Simulation summary

Calculations on copper diffusing by the vacancy mechanism in ZrN (zirconium nitride) (Fm-3m, no. 225) (N sublattice, paired with V_N, rich limits at the elemental references or the onset of spontaneous vacancy formation, other compounds not considered) with optB86b-vdW on r2SCAN geometries (remark: the same calculation in r2SCAN missed its lab check; diffusion in real samples may be far faster) yield a Zr-rich activation energy for diffusion via equilibrium vacancies of 3.00 eV and a N-rich activation energy for diffusion via equilibrium vacancies of 5.82 eV.

With PBEsol on r2SCAN geometries, we obtain for copper diffusing by the vacancy mechanism in Re (rhenium) (P63/mmc, no. 194) (on the Re sublattice, in a pair with one Re vacancy) (remark: the same calculation in r2SCAN missed its lab check on differences between solutes) a Q with thermal equilibrium vacancies of 5.16 eV and an activation energy of diffusion at a fixed vacancy concentration of 1.67 eV.

With optB86b-vdW on r2SCAN geometries, we obtain for W migration by the vacancy mechanism in NiAl (Pm-3m) (on Ni's site, paired with a vacancy of Ni, rich limits set by the pure elements or spontaneous vacancies, ignoring other compounds) (remark: the same calculation in r2SCAN missed its lab check; an upper bound; diffusion in real samples may be far faster) a Ni-rich activation energy for diffusion via equilibrium vacancies of 3.57 eV and an Al-rich activation energy for diffusion via equilibrium vacancies of 2.51 eV.

With optB86b-vdW on r2SCAN geometries, we obtain for Sn migration by the vacancy mechanism in Ta2N (P-31m) (on Ta's site, paired with a vacancy of Ta, rich limits set by the pure elements or spontaneous vacancies, ignoring other compounds) (remark: the same calculation in r2SCAN missed its lab check; diffusion in real samples may be far faster) a Ta-rich activation energy for diffusion via equilibrium vacancies of 5.93 eV and a N-rich activation energy for diffusion via equilibrium vacancies of 4.39 eV.

Calculations on nickel diffusing by the vacancy mechanism in WSi2 (tungsten disilicide) (I4/mmm, no. 139) (W sublattice, paired with V_W, rich limits at the elemental references or the onset of spontaneous vacancy formation, other compounds not considered) with optB86b-vdW on r2SCAN geometries (remark: the same calculation in r2SCAN missed its lab check; may not be converged with the cell's size; an upper bound; diffusion in real samples may be far faster) yield a W-rich activation energy for diffusion via equilibrium vacancies of 9.00 eV and a Si-rich activation energy for diffusion via equilibrium vacancies of 8.08 eV.

Calculations on rhodium diffusing by the vacancy mechanism in TiSi2 (titanium disilicide) (Fddd, no. 70) (replacing titanium, paired with a vacancy on the Ti sublattice, a shortest and c longest axis, rich limits from elemental solids or vacancy formation energy falling to zero, secondary compounds ignored) with RPBE on r2SCAN geometries (remark: the same calculation in r2SCAN missed its lab check; an upper bound; diffusion in real samples may be far faster) yield a Ti-rich activation energy for diffusion via equilibrium vacancies of 7.19 eV and a Si-rich activation energy for diffusion via equilibrium vacancies of 5.64 eV.

With optB86b-vdW on r2SCAN geometries, we obtain for nickel diffusing by the vacancy mechanism in TiAl3 (titanium trialuminide) (I4/mmm, no. 139) (Al sublattice, paired with V_Al, rich limits at the elemental references or the onset of spontaneous vacancy formation, other compounds not considered) (remark: the same calculation in r2SCAN missed its lab check; diffusion in real samples may be far faster) a Ti-rich activation energy for diffusion via equilibrium vacancies of 2.89 eV and an Al-rich activation energy for diffusion via equilibrium vacancies of 3.42 eV.

With optB86b-vdW on r2SCAN geometries, we obtain for Ni migration by the vacancy mechanism in HfN (Fm-3m) (on Hf's site, paired with a vacancy of Hf, rich limits set by the pure elements or spontaneous vacancies, ignoring other compounds) (remark: the same calculation in r2SCAN missed its lab check; diffusion in real samples may be far faster) a Hf-rich activation energy for diffusion via equilibrium vacancies of 4.52 eV and a N-rich activation energy for diffusion via equilibrium vacancies of 2.87 eV.

With optB86b-vdW on r2SCAN geometries, we obtain for zinc diffusing by the vacancy mechanism in Al3Sc (scandium trialuminide) (Pm-3m, no. 221) (Al sublattice, paired with V_Al, rich limits at the elemental references or the onset of spontaneous vacancy formation, other compounds not considered) (remark: the same calculation in r2SCAN missed its lab check; diffusion in real samples may be far faster) an Al-rich activation energy for diffusion via equilibrium vacancies of 2.45 eV and a Sc-rich activation energy for diffusion via equilibrium vacancies of 1.81 eV.